an N vacancy near the interface of HfO2 on GaN(0001), 6.2 Å into the GaN from interface 2, the N face, (000-1), of GaN against HfO2, total charge +2, reaction: H in the N vacancy → the vacancy + H on a nearby anion; r2SCAN + transition-state theory with a kT/h prefactor (remark: one path at one site in one model; an end point may not be fully relaxed; a higher saddle may be missing; the products have a lower arrangement; not checked against measurements); base-10 logarithm of the reverse rate constant (s⁻¹) including zero-point energy at 125 °C 5.0; base-10 logarithm of the reverse rate constant (s⁻¹) including zero-point energy at 400 °C 8.5
a Ge dangling bond (backed by two Ge and one O) near the interface of HfO2 on Ge(001), 0.4 Å into the Ge from interface 2, the lower (001) face of Ge against HfO2, total charge 0, reaction: Ge-H + H′2 → Ge-H′ + HH′; r2SCAN + transition-state theory with a kT/h prefactor (remark: one path at one site in one model; an end point may not be fully relaxed; more than one step, with one saddle converged; not checked against measurements); base-10 logarithm of the reverse rate constant (s⁻¹) including zero-point energy at 125 °C 5.5; base-10 logarithm of the reverse rate constant (s⁻¹) including zero-point energy at 400 °C 8.8
ordinary near-interface O atom in the Si₄O₅N₂/Si(001) system, 0.2 Å into the Si from interface 1, total charge +1, reaction: H in a bond of the channel → H on the interface's O; HSE06 + transition-state theory with a kT/h prefactor (remark: one path at one site in one model; an end point may not be fully relaxed; more than one step, with one saddle converged; not checked against measurements); base-10 logarithm of the reverse rate constant (s⁻¹) including zero-point energy at 125 °C 0.2; base-10 logarithm of the reverse rate constant (s⁻¹) including zero-point energy at 400 °C 5.7
vacant O site near the interface of SiO₂ on 4H-SiC (0001) and (000-1), 3.5 Å into the amorphous SiO2 from interface 1, the Si face, (0001), of 4H-SiC against SiO2, total charge +1, reaction: Si-H-Si → Si-Si + H on a nearby anion; HISS + transition-state theory with a kT/h prefactor (remark: one path at one site in one model; the products have a lower arrangement; not checked against measurements); base-10 logarithm of the reverse rate constant (s⁻¹) including zero-point energy at 125 °C -7.2; base-10 logarithm of the reverse rate constant (s⁻¹) including zero-point energy at 400 °C 1.3
Ge dangling bond with two Ge and one O back bonds near the Ge(001)/SiO₂ interface, 0.6 Å into the Ge from interface 1, total charge 0, reaction: Ge• + NH3 → Ge-NH2 + H; r2SCAN+rVV10 + transition-state theory with a kT/h prefactor (remark: one path at one site in one model; the bonds that change differ from those named; the released atom ends up bonded, not free; not checked against measurements); base-10 logarithm of the reverse rate constant (s⁻¹) including zero-point energy at 125 °C 9.7; base-10 logarithm of the reverse rate constant (s⁻¹) including zero-point energy at 400 °C 11.2
As dangling bond on an As–As pair whose other back-bonds go to two Ga, near the Al₂O₃/As-terminated GaAs(001) interface, 1.6 Å into the GaAs from interface 2, the lower As-terminated (001) face of GaAs against Al2O3, total charge 0, reaction: As• + NH3 → As-NH2 + H; RPBE + transition-state theory with a kT/h prefactor (remark: one path at one site in one model; the released atom ends up bonded, not free; an end point may not be fully relaxed; the bonds that change differ from those named; more than one step, with one saddle converged; not checked against measurements); base-10 logarithm of the reverse rate constant (s⁻¹) including zero-point energy at 125 °C 3.6; base-10 logarithm of the reverse rate constant (s⁻¹) including zero-point energy at 400 °C 7.6
silicon dangling bond back-bonded to three oxygen atoms near the interface of SiO₂ with Si₀.₅Ge₀.₅(001) coherently strained to Si, 3.6 Å into the amorphous SiO2 from interface 2, total charge 0, reaction: Si• + H2S → Si-SH + H; LC-ωPBE + transition-state theory with a kT/h prefactor (remark: one path at one site in one model; not checked against measurements); base-10 logarithm of the reverse rate constant (s⁻¹) including zero-point energy at 125 °C 10.0; base-10 logarithm of the reverse rate constant (s⁻¹) including zero-point energy at 400 °C 11.4
ordinary near-interface O atom in the GeO₂/Ge(001) system, 0.6 Å into the amorphous GeO2 from interface 1, total charge +1, reaction: H in a bond of the channel → H on the interface's O; r2SCAN + transition-state theory with a kT/h prefactor (remark: one path at one site in one model; an end point may not be fully relaxed; more than one step, with one saddle converged; not checked against measurements); base-10 logarithm of the reverse rate constant (s⁻¹) including zero-point energy at 125 °C -10.0; base-10 logarithm of the reverse rate constant (s⁻¹) including zero-point energy at 400 °C -0.4
an O vacancy near the interface of amorphous HfO2 on amorphous SiO2 (model 2), 1.2 Å into the amorphous SiO2 from interface 1, total charge 0, reaction: Si-Si + HF → Si-F + H-Si; r2SCAN + transition-state theory with a kT/h prefactor (remark: one path at one site in one model; an end point may not be fully relaxed; may include a change elsewhere in the stack; the products have a lower arrangement; not checked against measurements); base-10 logarithm of the reverse rate constant (s⁻¹) including zero-point energy at 125 °C -10.9; base-10 logarithm of the reverse rate constant (s⁻¹) including zero-point energy at 400 °C -1.0
SiO2 on Si0.75Ge0.25(001) strained to Si, Si dangling bond (backed by two Si and one Ge, a centre of the Pb family) near the interface, 0.9 Å into the Si0.75Ge0.25 from interface 1, total charge 0, reaction: Si-H + H2S → Si-SH + H2; HISS + transition-state theory with a kT/h prefactor (remark: one path at one site in one model; the products have a lower arrangement; not checked against measurements); base-10 logarithm of the reverse rate constant (s⁻¹) including zero-point energy at 125 °C -2.9; base-10 logarithm of the reverse rate constant (s⁻¹) including zero-point energy at 400 °C 3.8
an In dangling bond (backed by two As and two O) near the interface of Al2O3 on In-terminated InAs(001), 1.0 Å into the InAs from interface 1, the upper cation-terminated (001) face of InAs against Al2O3, total charge 0, reaction: In• + NH3 → In-NH2 + H; r2SCAN+rVV10 + transition-state theory with a kT/h prefactor (remark: one path at one site in one model; an end point may not be fully relaxed; may include a change elsewhere in the stack; the released atom ends up bonded, not free; not checked against measurements); base-10 logarithm of the reverse rate constant (s⁻¹) including zero-point energy at 125 °C 1.2; base-10 logarithm of the reverse rate constant (s⁻¹) including zero-point energy at 400 °C 6.2
dangling bond of N3≡Ga• type near the SiO₂ interface with both polar faces of Al₀.₂₅Ga₀.₇₅N, 0.6 Å into the Al0.25Ga0.75N from interface 1, the metal face, (0001), of Al0.25Ga0.75N against SiO2, total charge 0, reaction: among the atoms of Ga• + HCl, a step that breaks Ga-Cl, Ga-H, Ga-O and Cl-H and forms Al-Cl and O-H; LC-ωPBE + transition-state theory with a kT/h prefactor (remark: one path at one site in one model; a more direct path may be much lower; not checked against measurements); base-10 logarithm of the reverse rate constant (s⁻¹) including zero-point energy at 125 °C 2.7; base-10 logarithm of the reverse rate constant (s⁻¹) including zero-point energy at 400 °C 7.1